Simulation summary

hexagonal La3PdGa5 intermetallic in P-62m was studied in r2SCAN, where its V/N equals 22.7 Å3/atom.